VTiSi2 (#11) | PBE | mean V-site bond distance (CN = 7) 2.555 angstrom